Crystal, Symmetry, Case, Method, Electron affinity [eV]
Zn2STe, R3m, "(11-20) surface, 8.1 Å film", revTPSS, 3.43
ilmenite-type ZnSnO3, R-3, "(0001) surface, 19.1 Å film", DFT (PBE), 5.31
(11-20)-oriented ordered Mg0.5Zn0.5S0.5Se0.5 surface, #160, 10.0 Å slab, DFT (PBEsol), 3.60
B2PN, -, sheet, DFT (PBEsol), 3.24